Calculated properties

Crystal; System; Functional; Remark; Change in the electrostatic potential step (vacuum above minus below) [mV]; Switchable 2D polarization (half the magnitude of the change in the vertical dipole per area) [pC/m]
R-type 2L-MoS2 in a sliding-induced stacking transition from AbA BcB to AbA CaC; at -1% biaxial strain, sites lettered from the bottom, anions in capitals; HSE06-D3(BJ) on r2SCAN+rVV10 geometries; not checked against measurements; 94.0; 0.416
bilayer of α-In2Se3-type Ga2Se3 (fourfold side down) sliding from AbBcA BaAcB to AbBcA CbBaC stacking; sites lettered from the bottom, anions in capitals; rev-vdW-DF2; "not checked against measurements; rough, as the gap is nearly or fully closed"; -31.0; 0.137